Computed values

Si(100)-(2×1), with one F on each dimer atom, etch step (*O)2(*SiF)SiF + HF(g) → (*O)2SiF2 + *SiHF (HF breaking the Si-Si dimer bond; O inserted in two of its back bonds), 1.18 nm² cell
functional: r²SCAN+rVV10
interatomic distance between the newly bonded Si and F atoms in the product: 1.56 Å
interatomic distance between the newly bonded Si and H atoms in the product: 1.48 Å

β-NbPd₃ in Pmmn, r2SCAN structure, axes c < a < b
functional: PBEsol + Boltzmann transport with a constant mean free path
remark: the same calculation in r2SCAN missed its lab check; a component's sign depends on the scattering that is assumed; so anisotropic that a polycrystal's value can lie far from the mean
ordinary RH (B ∥ a, B → 0, 295 K): 1.96 ×10⁻¹⁰ m³/C
295 K ordinary Hall coeff. (low field, B along b, − for electrons, + for holes): -2.30 ×10⁻¹⁰ m³/C
low-field ordinary Hall coefficient RH at 295 K for B ∥ c: 3.69 ×10⁻¹⁰ m³/C
orientationally averaged weak-field ordinary Hall coefficient at 295 K: 1.11 ×10⁻¹⁰ m³/C

phosphorus–antimony neutral-atom pair in isolation, lowest electronic state found, head-on collision, by centre-of-mass energy
functional: scalar-relativistic ωB97M-V
remark: not checked against measurements; the basis may hold a barely bound electron too tightly
distance of closest approach at 3000 eV: 0.3811 Å

Si₂H₆* → SiH₃SiH₂* + H* on Si-terminated C54-TiSi₂(111) with 10.3 Cl/nm² preadsorbed, 1.36 nm² cell
functional: RPBE//rev-vdW-DF2
remark: not checked against measurements; the surface itself rearranges; the layer rearranges into a lower form than its reference; an adsorbed state may be short-lived; it may split as it lands; the layer rearranges into a higher form than its reference, and a lower one may exist; the layer has a lower arrangement that the search missed; may include a further rebuilding of the surface
reaction energy with each species adsorbed separately: 0.48 eV

amorphous Ga-Zn mixed oxide with a molar Ga-to-Zn ratio of 1:2, Zn atom (bonded to 4 O; 3.48 Å from the defect) at an O vacancy holding one H (charge -1; as H on metal; the missing O was bonded to 4 Zn; nearest metals Zn at 1.6 Å, Zn at 1.8 Å, Zn at 1.9 Å, Zn at 2.1 Å and Zn at 2.9 Å)
functional: r²SCAN
remark: not checked against measurements; a learned potential made the glass; it may ionize in a larger cell; metals trap two of the electrons, and in HSE06 such forms are almost never as stable as charge +1; without the cell's charged background, about 0.2 eV higher per unit of positive charge; with the core hole its sign may differ
initial-state Zn 1s core-level binding energy shift relative to the Zn average in the defect-free film: 0.14 eV
change in the atom's initial-state Zn 1s binding energy on introducing the defect: -0.04 eV

bare NiSi(010), in the setting Pnma, whose b is the shortest axis, Cl atom (in Cl4Mo; bonded to Mo, and to Ni of the surface) of reacted MoCl5 (split into Cl4Mo (on Ni and Si) and Cl (on Si)), coverage 0.89 per nm²
functional: RPBE ΔSCF on r²SCAN+rVV10 geometries
remark: not checked against measurements; the thin slab distorts; the surface is metastable, as it has a lower form; other products may be lower
Cl 2p3/2 binding energy shift relative to Cl bonded to H in gas-phase HCl (work function of the adsorbate-free surface added): -4.46 eV

hexagonal GaN in P6₃mc, Sb replacing N at the I1 fault, (0001) plane,, charge 0
functional: PBEsol on r²SCAN geometries
remark: not checked against measurements
segregation energy at the site closest to the fault plane (negative = bound): -0.051 eV
minimum segregation energy among sites near the fault, negative if attractive: -0.067 eV

cubic Al₃Zr in Pm-3m, v_Al defect
functional: PBEsol + dilute-defect thermodynamics
remark: not checked against measurements
effective E_f of the defect in stoichiometric material at low T: 0.67 eV

fluorinated β-Ga₂O₃ (010) surface with an F coverage of 11.6 nm⁻², reaction Ga(NH3)2* + 3 F* → Ga vacancy + GaF3(NH3)2(g) at a top Ga atom (originally bonded to 3 F and 2 O), 1.37 nm² cell
functional: HSE06-D3(BJ)//r²SCAN+rVV10
remark: not checked against measurements; a state may be metastable; the surface is metastable, as it has a lower form
etch product desorption energy: 4.27 eV

β-Si₃N₄, S_N defect, on the N site with 3 Si neighbours at a mean 1.73 Å, net spin 0 μB at charge +1 and 1 μB at charge 0
functional: HISS
remark: one charge is never the lowest (negative U); one vibration describes it poorly; from an extrapolated curve; such values missed their lab check
Huang–Rhys factor in charge state 0, starting from the geometry of charge state +1: 53

Ga-substituted Al₀.₇₅Sc₀.₂₅N in the layered hexagonal phase, kept flat, with Ga at 16.7% cation-site occupancy, clamped to the wurtzite phase's (0001) plane at +3% biaxial strain, one quasi-random Al28Sc12Ga8N48 cell
functional: PBEsol
remark: not checked against measurements
relative energy with respect to the wurtzite film: 121.1 meV per formula unit

Cl2 adsorbed on W(110), with half a layer of O in threefold hollows (2×1), coverage 0.88 per nm², reacted: split into 2 × Cl (on W), 1 Cl-Cl bond opened
functional: RPBE
remark: not checked against measurements
reactive adsorption energy from the gas (negative if exothermic): -3.92 eV